Calculated properties

strontium magnesium oxide SrMgO2 (Pnma)
functional: r2SCAN shifted to the HSE06 gap
refractive index at long wavelengths: 1.78
electronic permittivity: 3.16
refractive index at 589 nm: 1.80
birefringence at long wavelengths: 0.008
birefringence at 589 nm: 0.007
Abbe number: 43

In3CrO6 (P21/c)
functional: r2SCAN+U shifted to the HSE06 gap
refractive index at long wavelengths: 2.12
electronic permittivity: 4.47
refractive index at 589 nm: 2.18
birefringence at long wavelengths: 0.040
birefringence at 589 nm: 0.035
onset of direct absorption at 1 per μm: 3.60 eV

C3H8N2O6Zn (P212121)
functional: r2SCAN+rVV10 shifted to the HSE06 gap
refractive index at long wavelengths: 1.53
electronic permittivity: 2.35
refractive index at 589 nm: 1.55
birefringence at long wavelengths: 0.032
birefringence at 589 nm: 0.033
Abbe number: 61

calcium magnesium chromium oxide CaMg14CrO16 (Pmmm)
functional: r2SCAN+U shifted to the HSE06 gap
refractive index at long wavelengths: 1.74
electronic permittivity: 3.02
refractive index at 589 nm: 1.77
birefringence at long wavelengths: 0.048
birefringence at 589 nm: 0.085
onset of direct absorption at 1 per μm: 3.00 eV